DFT results

Compound & Method & d(ad–Cu), shortest, most stable site [Å] & Δz from the clean surface's topmost atom, at the most stable binding site [Å] & Bader charge at the lowest-energy site [e] & abs(m$_{s}$) of the adatom from Hirshfeld partitioning, lowest-energy adsorption site [μ_B] & E$_{hcp}$ − E$_{fcc}$ [eV] \\
\hline
single Mo atom adsorbed on the Cu(111) surface at a biaxial tensile strain of 3% & r²SCAN+rVV10 & 2.57 & 2.05 & 0.38 & 4.27 & 0.013 \\